First-principles data

P42/nmc Hf₀.₅Zr₀.₅O₂ containing 3.12 cation% Y, 3.12 cation% Gd and compensating vacancies on 1.56% of O sites, fully relaxed, single Hf₁₅Zr₁₅YGdO₆₃ SQS / DFT (PBEsol) (remark: the same calculation in r2SCAN+rVV10 missed its lab check) / average low-frequency dielectric constant at constant strain: 49.6 / smallest principal component of the clamped static dielectric tensor: 22.3 / middle principal static relative permittivity at fixed strain: 57.4 / largest eigenvalue of the static dielectric tensor at fixed strain: 69.0
Al replacing B next to a vacant N site in a free-standing h-BN monolayer / hybrid DFT (HSE06) (remark: such values missed their lab check) / (0/+1) donor level above the valence band: 1.71 eV / defect level ε(+1/0) with respect to the vacuum level: -4.86 eV / (−1/0) acceptor level above the valence band: 4.36 eV / defect level ε(0/-1) with respect to the vacuum level: -2.21 eV
*Al(CH₃)₃ → *Al(CH₃)₂ + *CH₃ on NiAl(110) (Al/Ni-terminated, Ni precoverage 22.4 nm⁻²), slab area 0.94 × 10⁻¹⁴ cm² per cell / harmonic transition-state theory on rev-vdW-DF2 (remark: this method missed its lab check on clean surfaces' barriers; the surface itself rearranges; the program warned about an electronic state; the layer rearranges into a higher form than its reference, and a lower one may exist; an adsorbed state may be short-lived; may be too fast, as any rise to the separated fragments isn't counted) / log10 of the forward rate constant in s⁻¹ at 200 °C: 11.6 / log10 of the forward rate constant in s⁻¹ at 300 °C: 11.8 / log10 of the forward rate constant in s⁻¹ at 400 °C: 12.0
gas-phase ion-pair formation e⁻ + ZnEt(tBu) → ZnEt⁻ + tBu⁺ + e⁻ / ωB97M-V//ωB97X-D3(BJ) (remark: not checked against measurements) / 0 K thermochemical threshold energy: 8.32 eV
surface reaction cyclo[C(CH₂CH₃)CH₂CH₂CH₂CH]* → cyclo[C(CH₂CH₃)CH₂CH₂CHCH]* + H* over the Si-terminated (111) plane of NiSi₂ / harmonic transition-state theory on RPBE//rev-vdW-DF2 / log10 kb (s⁻¹ per site, unit coverages) at 300 °C: 3.6 / common logarithm of the reaction probability per molecule striking the surface from the gas at 300 °C: -14.0
hydroxylated m-HfO₂(001) (7.6 bridging OH/nm²) after adsorption of 5.7 HF/nm², reaction HF(g) → HF(surface, split or whole), periodic surface cell, 1.05 nm² in area / r²SCAN+rVV10 (remark: not checked against measurements; a rebuilt layer, which a real surface needn't reach) / mean differential reaction energy over the range from zero to this coverage: -1.62 eV / avg. reaction energy, initial coverage 3.8 nm⁻², final coverage as stated: -1.53 eV
Hf₀.₅Zr₀.₅O₂ in the polar orthorhombic Pca2_1 structure with Al replacing 6.25% and Y replacing 6.25% of the cations, charge-balanced by vacancies on 3.12% of the O sites, unstressed, one Hf₁₄Zr₁₄Al₂Y₂O₆₂ special quasi-random structure, single-domain, long axis labelled 1, positive 3 along the polarization relative to the fluorite parent phase / DFT (r2SCAN) (remark: not checked against measurements) / e33: -1.53 C/m2 / e31: -0.72 C/m2 / e32: -1.47 C/m2 / e15: -0.24 C/m2 / e24: 1.15 C/m2
ZnGaInO₄ in P2/m, Ga-site Hg, ordered-cation model, N↑ − N↓ equivalent to 1 μB at q = 0 and 0 μB at q = -1 / DD-r²SCAN (remark: such barriers missed their lab check, and real ones can be far lower) / classical thermal barrier for electron capture from the 1D configuration-coordinate model, starting charge state 0: 0.68 eV / Marcus electron-capture barrier, q = 0: 0.74 eV / Marcus activation energy for hole capture by the defect in charge state -1: 0.19 eV
In₄Ni₂Lu₅ in Pbam, r²SCAN geometry, c < a < b setting / r²SCAN with spin–orbit coupling / areal ballistic conductance for transport normal to the (111) plane: 0.458 ×10¹⁵ S/m²
AlTi in P4/mmm, free-standing 0.76 nm diameter [110] nanowire, indices of the four-atom cell, 8 atoms per repeat, as Al4Ti4 / RPBE on rescaled r²SCAN geometries / N(EF): 1.20 states/(eV atom)
an extra Rh atom in amorphous Hf41Si11N48, relaxed from the largest voids, mean over sites / DFT (r2SCAN) (remark: not checked against measurements; a learned potential made the glass) / dissolution energy relative to bulk Rh: -0.72 eV
hydrogen interstitial (H_i) in the vicinity of the Si(001)–SiO₂ interface (structural model 2), 7.3 Å on the Si side of interface 1, coordinated by 2 Si at charge +1 and by 1 Si at charge -1 / hybrid DFT (HSE06) (remark: one site in one model) / net spin moment of the cell at charge 0: 1 μB / nearest-neighbour distance of the H atom (H–Si), q = 0: 1.606 Å / IAO atomic charge of H for the defect in charge state 0: -0.11 e / largest Hirshfeld-projected spin on any one atom, an Si atom, charge state 0: 0.22 μB
amorphous Al2O3 between Pt(111) electrodes, Pt atom (bonded to 12 Pt at 2.71 to 2.83 Å; 4.5 Å into the electrode from the electrode's outer plane) in a stack / r²SCAN ΔSCF (remark: atoms' shifts narrowly missed their lab check; one small model of the interface) / Pt 4f core-level shift relative to the mean binding energy inside the electrode: 0.02 eV
β-Si₃N₄, complex formed by N-site O and Si-site Ge, charge +1, on the N site with 3 Si at 1.73 Å, atom: N with 2 Si at 1.73 to 1.74 Å and 1 Ge at 1.79 Å, 1.8 Å from the defect / HSE06 ΔSCF on r²SCAN geometries (remark: such values missed their lab check) / N 1s core-level shift relative to the same site in the perfect crystal: 0.79 eV / N 1s core-level binding energy shift relative to the average over N sites in the perfect crystal: 0.89 eV
gaseous [GaMe2(OAc)]2 / PBE0-D3(BJ) / central-atom-to-ligand Ga-C distance: 1.954 Å / central-atom-to-ligand Ga-O distance: 1.970 Å / IAO net atomic charge on the central gallium atom: 1.00 e / QTAIM atomic charge q(Ga) at the central atom: 1.57 e / r(M···M) between the two central atoms: 4.315 Å
H-covered Ge(001)-2×1, neutral Sb atom on Ge's site, 1.28 nm² cell / r²SCAN+rVV10 (remark: this method missed its lab check) / segregation energy from layer 9 to layer 6, negative if favorable: -0.05 eV / segregation energy from the ninth atomic layer to the top atomic layer, with that site's H gone to the gas as ½ H2 (negative if favourable): -1.32 eV